crystal	symmetry	case	functional	result
NiSeS	P213	at 300 K	r²SCAN	frequency below which phonons contribute 50% of κ$_L$ in 100 nm grains 86 cm-1; frequency below which phonons contribute 90% of κ$_L$ in 100 nm grains 152 cm-1
Ca$_2$Ga$_2$SiO$_6$(OH)$_2$	I$\bar{4}$2m	-	r²SCAN	temperature derivative of the valence band maximum energy at 300 K without thermal expansion 1.05 meV/K; ZPR_v at fixed lattice constants 631 meV; fixed-lattice ΔE$_{VBM}$(300 K) 804 meV
ScWO$_4$	Cmmm	-	r2SCAN+U	Sc phonon band center 272 cm-1; W phonon band center 178 cm-1; O phonon band center 451 cm-1
AgSH	Aem2	-	r2SCAN+rVV10	max. phonon frequency 2557 cm-1; highest zone-centre LO frequency 2556 cm-1; phonon band center 499 cm-1; Debye temperature from the mean phonon frequency 957 K; widest phononic band gap 1874 cm-1; zero-point vibrational energy 92.8 meV atom⁻¹
La$_3$InO$_6$	Cmc2$_1$	CB electrons	r2SCAN+SOC	Seebeck coefficient S at T = 300 K and doping concentration 1e+18 cm⁻³ -422 uV/K; Seebeck coefficient S at T = 300 K and doping concentration 1e+19 cm⁻³ -230 uV/K; Seebeck coefficient S at T = 300 K and doping concentration 1e+20 cm⁻³ -79 uV/K; Seebeck coefficient S at T = 300 K and doping concentration 1e+21 cm⁻³ -17 uV/K
LiNbO3-type MgTiO3	R3c	holes	HSE06+SOC	Seebeck coefficient S at T = 300 K and doping concentration 1e+18 cm⁻³ 674 uV/K; Seebeck coefficient S at T = 300 K and doping concentration 1e+19 cm⁻³ 476 uV/K; Seebeck coefficient S at T = 300 K and doping concentration 1e+20 cm⁻³ 281 uV/K; Seebeck coefficient S at T = 300 K and doping concentration 1e+21 cm⁻³ 113 uV/K
CdAlSbTe	R3m	600 K	r2SCAN+rVV10	lattice thermal conductivity along the a axis 3.7 W/m-K; lattice thermal conductivity κ$_l$ in the b direction 3.7 W/m-K; lattice part of the thermal conductivity along c 2.7 W/m-K
Tl2HgSnSe4	I-42m	electrons	HSE06+SOC	Seebeck coefficient S at T = 600 K and doping concentration 1e+18 cm⁻³ -549 uV/K; Seebeck coefficient S at T = 600 K and doping concentration 1e+19 cm⁻³ -354 uV/K; Seebeck coefficient S at T = 600 K and doping concentration 1e+20 cm⁻³ -189 uV/K; Seebeck coefficient S at T = 600 K and doping concentration 1e+21 cm⁻³ -60 uV/K